Simulation summary

Within r²SCAN+rVV10, the reaction O-H* + Ta(NtBu)(NEt2)3 → O-Ta(NtBu)(NEt2)2* + HNEt2 (first ligand exchange) on hydroxylated HfO<sub>2</sub> (monoclinic) (001), 7.6 bridging OH/nm^2 (1.06 nm² slab cell) (remark: crowded by its periodic images) is found to have a transition-state interatomic distance of the H–N bond made in the reaction of 1.54 Å, a transition-state interatomic distance of the Ta–O bond made in the reaction of 2.65 Å, a d(O–H) at the TS (bond cleaved) of 1.08 Å, a d(Ta–N) at the TS (bond cleaved) of 2.14 Å and a lower bound on the imaginary frequency of the transition state of 78 cm-1.